Computed values

[r2SCAN+U] Br6CaTlU (space group P-31c, no. 163): conduction-band effective mass = 2.60 mₑ
[DFT (r2SCAN)] 8H perovskite Ba4NaO12Ru3: largest local spin moment inside an integration sphere = 1.41 Bohr magnetons, mean spin splitting ⟨ΔEs⟩ of the filled bands (topmost 1 eV) = 0.002 eV, avg. spin splitting (CBM to CBM + 1 eV) = 0.00 eV, energy by which the best altermagnetic configuration is favored over the best non-altermagnetic one = 5.8 meV per magnetic atom